{"formula": "fluorinated β-Ga2O3(010), with 2.9 terminal F and 8.7 bridging F per nm²", "case": "etch step *GaF2 + HCl(g) → *GaF2-Cl + H (on 1 O) (HCl splitting its H-Cl bond), at a site with one Ga that starts bonded to F at 1.75, F at 1.99, O at 1.87, O at 1.87 and O at 2.05 Å, 1.37 nm² cell", "xc": "r2SCAN+rVV10", "remark": "the surface is metastable, as it has a lower form", "length of the new gallium–chlorine bond in the reaction product [Å]": 2.20}